Compound; Space group; Case; Method; Remark; Result
CH₃ transfer from adsorbed Si(CH₃)(OC(CH₃)(CHC(CH₃)(O))) to the Co(0001) surface leaving adsorbed SiOC(CH₃)(CHC(CH₃)(O)); -; -; optB88-vdW//rev-vdW-DF2; the same calculation in rev-vdW-DF2 missed its lab check; activation energy from the adsorbed reactant 1.73 eV
dried amorphous SiO2, with strained, exposed Si and 1.4 free OH per nm²; -; "tricarbonyl(trimethylenemethane)ruthenium adsorbed on a full inhibitor layer of aniline (bound by aniline → C6H6N* + H*; 1.4 per nm²), less one molecule per cell,, 1.45 nm² cell"; r2SCAN+rVV10; "not checked against measurements; one patch of a glass that a learned potential made; the slab has a lower form"; molecular adsorption energy, E(surface + molecule) − E(surface) − E(molecule) -0.67 eV
polar dissociation of an isolated ZrOCl molecule to ZrO⁺ and Cl⁻ by electron impact; -; -; CCSD(T)//ωB97X-D3(BJ); "not checked against measurements; some of this molecule's thresholds have a large triples correction"; thermochemical threshold at 0 K 8.09 eV
gas-phase reaction CrBr4 → CrBr3 + Br; -; -; PBE0-D3(BJ); -; "bond dissociation energy at 298 K (as an enthalpy) 178.1 kJ/mol; reaction entropy at a temperature of 298 K and a pressure of 1 bar 149 J/(mol K)"
amorphous Al2O3 with 7.2 OH per nm²; -; "reaction O-H* + MoCl5 → O-MoCl4* + HCl at a full inhibitor layer of acetic acid (bound by AcOH + OH* → C2H3O2* + H2O; 5.4 per nm²), 1.11 nm² cell, gas at 10 Pa"; transition-state theory on r2SCAN+rVV10; "not checked against measurements; a higher saddle may lie on the way; a surface atom is drawn up, over an unknown barrier; an unconfirmed saddle; one patch of a glass that a learned potential made; other bonds change too; the reference layer relaxed to a lower form; the slab has a lower form; with estimated vibrations"; "Arrhenius activation energy of the reaction from the adsorbed state at 400 °C 2.91 eV; log₁₀ of the Arrhenius prefactor for the surface reaction starting from the adsorbed state, in s⁻¹, at 400 °C 13.2; log10 of the rate constant from the adsorbed state in s⁻¹ at 400 °C -8.6; log10 of the reactive uptake coefficient at 400 °C -19.1"
gas-phase dissociative ionization e⁻ + AsH2(NMe2) → AsH2⁺ + NMe2 + 2 e⁻; -; -; CCSD(T)//ωB97X-D3(BJ); not checked against measurements; thermochemical threshold at 0 K 11.65 eV
one Ni atom adsorbed on 2% biaxially tensile-strained free-standing pristine graphene; -; -; r2SCAN+rVV10; not checked against measurements; through-sheet diffusion barrier from where the atom lands 6.86 eV
In-Ga-O in the amorphous phase (In:Ga at. ratio 1:1); -; "O atom (bonded to 2 In and 1 Ga; 2.60 Å from the defect) at interstitial H (charge -1; as H on metal; nearest metals Ga at 1.6 Å, In at 1.8 Å, Ga at 3.3 Å, In at 3.3 Å and In at 3.5 Å)"; r²SCAN; "not checked against measurements; a learned potential made the glass; usually not the lowest form at this charge; includes a lasting rearrangement of the glass; without the cell's charged background, about 0.2 eV higher per unit of positive charge; with the core hole its sign may differ"; "initial-state contribution to the O 1s binding energy shift from the average over O atoms in the defect-free film -0.40 eV; initial-state chemical shift of the O 1s XPS binding energy from the same atom's defect-free value -0.23 eV"
loss of one F atom from adsorbed Al(CH₃)₃F to the Mo(321) surface, leaving Al(CH₃)₃* and F*; -; -; harmonic transition-state theory on optB88-vdW//rev-vdW-DF2; "the same calculation in rev-vdW-DF2 missed its lab check on barriers; only an estimate, as no saddle converged"; log₁₀(k_−1/s⁻¹), reverse step, per site with θ = 1 for each reacting adsorbate, T = 300 °C 2.9
fluorine-on-oxygen substitutional defect in InGaZnO₄ (amorphous, low density, 5.53 g/cm³); -; at an O site originally bonded to Zn at 2.07 Å, In at 2.09 Å, In at 2.15 Å, Zn at 2.17 Å, Fermi level at the conduction band minimum, against ½F2 and ½O2; HSE06; "a learned potential made the glass; not checked against measurements; one site in one model"; E_f (q = +1) -0.91 eV
the gas-phase ion-pair formation e⁻ + SnF2I → SnFI⁺ + F⁻ + e⁻; -; -; r2SCAN-D4//ωB97X-D3(BJ); not checked against measurements; thermochemical threshold at 0 K 9.07 eV
reaction Ru(cyclo[C(C(CH3)2)CHCHC(CH3)CHCH])* → Ru* + cyclo[C(C(CH3)2)CHCHC(CH3)CHCH]* on Ru(10-11); -; -; harmonic transition-state theory on r2SCAN+rVV10//rev-vdW-DF2; the same calculation in rev-vdW-DF2 missed its lab check on barriers; "log10 of the rate constant of the forward reaction in s⁻¹ at 200 °C -1.5; log10 of the rate constant of the forward reaction in s⁻¹ at 300 °C 0.9; log10 of the rate constant of the forward reaction in s⁻¹ at 400 °C 2.6; log₁₀(k_−1/s⁻¹), reverse step, per site with θ = 1 for each reacting adsorbate, T = 300 °C 0.1"
one Na atom on suspended single-layer 1H-WS₂ with two vertically aligned S vacancies, one per face; -; adsorption site, 79-atom periodic sheet; HSE06+rVV10 on r2SCAN+rVV10 geometries; -; "E_HOMO vs. vacuum level on the side with the atom -4.74 eV; E_LUMO vs. vacuum level on the side with the atom -3.81 eV"
cubic NiSi₂; #225; -; RPBE; not checked against measurements; "G/A (ballistic) across (001) 0.562 ×10¹⁵ S/m²; G/A (ballistic) across (110) 0.588 ×10¹⁵ S/m²; G/A (ballistic) across (111) 0.626 ×10¹⁵ S/m²; ballistic conductance per area, mean over all planes 0.597 ×10¹⁵ S/m²"
two-atom system of uncharged Zr and In in free space; -; lowest-lying state found, unrestricted orbitals; scalar-relativistic CCSD(T); unlike r2SCAN's; "net unpaired electron count at an internuclear distance of 1.2 Å 3; net unpaired electron count at an internuclear distance of 1.4 Å 3; net unpaired electron count at an internuclear distance of 1.5 Å 1; net unpaired electron count at an internuclear distance of 1.6 Å 1; net unpaired electron count at an internuclear distance of 2 Å 1"
cubic InAs; #216; Sc_In at the ISF on the (111) plane, charge state 0, relative to its bulk site; HSE06 on r2SCAN geometries (VASP); not checked against measurements; "site energy at 0.4 Å from the fault center toward the cation face (hexagonal stacking) -0.064 eV; relative defect energy ΔE at a hexagonal (h) site 3.1 Å from the fault mid-plane towards the anion-polar face -0.045 eV"
transition state of the gas-phase ligand exchange NbI5 + SiH3N(CH3)2 → Nb(N(CH3)2)I4 + SiH3I; -; singlet PES; ωB97X-D3(BJ); -; "breaking Nb–I bond length 2.85 Å; breaking-bond Nb-I MBO 0.73; breaking Si–N bond length 2.13 Å; breaking-bond Si-N MBO 0.47; incipient Nb–N bond distance 2.18 Å; Nb–N Mayer bond order (forming bond) 0.61"
amorphous 1:3:2 indium-gallium-zinc oxide; -; "O atom (of a hydroxyl; neighbours Zn at 1.97 Å (which has 4 O), In at 2.11 Å (6 O); H at 0.984 Å; 0.98 Å from the defect) at interstitial H (charge +1; as a hydroxyl; nearest metals Zn at 2.5 Å, In at 2.7 Å, Zn at 2.8 Å, Ga at 3.0 Å and Zn at 3.0 Å), 1 eV smearing, energy calibration from the experimental ZnO peak position"; r2SCAN with a full core hole; "not checked against measurements; a learned potential made the glass"; σ_peak of the O K-edge absorption (single peak) 1.65 Mb
breakup of an adsorbed H₂ molecule into 2 surface-bound hydrogen atoms on the Si-terminated (112) face of MoSi₂ in its tetragonal structure; -; -; harmonic transition-state theory on r2SCAN+rVV10//rev-vdW-DF2; the same calculation in rev-vdW-DF2 missed its lab check on barriers; "log10 of the rate constant of the forward reaction in s⁻¹ at 200 °C 3.4; log10 of the rate constant of the forward reaction in s⁻¹ at 300 °C 4.5; log10 of the rate constant of the forward reaction in s⁻¹ at 400 °C 5.2; log₁₀(k_−1/s⁻¹), reverse step, per site with θ = 1 for each reacting adsorbate, T = 300 °C -2.5; reactive sticking coefficient at 300 °C (log10) -7.0"
H-covered Si(001)-2×1; -; "reaction Si3H8(g) + H* → Si2H5* + SiH4(g) (exchange with a surface group; the molecule's Si atom gives one of its own H atoms to the leaving group, and takes the surface's) at a surface Ge atom next to Ge, 2.36 nm² cell"; transition-state theory on HSE06-D3(BJ)//r2SCAN+rVV10; not checked against measurements; "log10 of the rate in s⁻¹ per unoccupied site for gas-phase reactant at 1 Torr crossing the barrier at 400 °C -8.2; log10 of the rate in s⁻¹ per unoccupied site for gas-phase reactant at 1 Torr crossing the barrier at 600 °C -6.0; log10 of the rate in s⁻¹ per unoccupied site for gas-phase reactant at 1 Torr crossing the barrier at 800 °C -4.6; log10 of the rate in s⁻¹ per unoccupied site for gas-phase reactant at 1 Torr crossing the barrier at 1000 °C -3.7; lg(k/s⁻¹), adsorbed state → TS, at 400 °C -0.8; lg(k/s⁻¹), adsorbed state → TS, at 600 °C 2.2"
reaction Mo(NH3)* → Mo* + NH3* on β-Mo2N(001); -; -; non-spin-polarized r2SCAN+rVV10//rev-vdW-DF2 in VASP; "the same calculation in rev-vdW-DF2 missed its lab check; these minima needn't be the lowest"; "ΔE‡_fwd relative to the local minimum adjoining the TS on the reactant side 0.748 eV; reverse activation energy relative to the adjacent product-side local minimum 0.146 eV"
single V atom on freestanding pristine monolayer 1T-PtS₂; -; -; rev-vdW-DF2 on r2SCAN+rVV10 geometries; not checked against measurements; through-sheet diffusion barrier from where the atom lands 1.70 eV
hydrogen-terminated silicon (110) with one Si-H bond per top-layer atom; -; etch step (*Si)(*SiH)2SiH + HBr(g) → (*Si)(*SiH)SiHBr + *SiH2 (HBr breaking the Si-Si chain bond), simulation cell of 1.25 nm²; transition-state theory on HSE06-D3(BJ)//r2SCAN+rVV10 with a ωB97M-V cluster correction; r2SCAN+rVV10 missed its lab check on barriers; "log10 of the forward rate per vacant site (s⁻¹) from the gas at a reactant partial pressure of 1 Torr and 25 °C -24.4; log10 of the forward rate per vacant site (s⁻¹) from the gas at a reactant partial pressure of 1 Torr and 250 °C -12.6; log10 of the forward rate per vacant site (s⁻¹) from the gas at a reactant partial pressure of 1 Torr and 600 °C -6.1; log₁₀[k(25 °C)/s⁻¹] for reaction from the adsorbed complex -17.2"
one Au atom on a free-standing 1H-MoSe₂ sheet with a MoSe3 vacancy complex cut from the top side, three Se neighbours of the missing Mo being absent; -; adatom site after deposition from below; r2SCAN+rVV10; this method missed its lab check; out-of-plane position relative to the sheet center plane -1.87 Å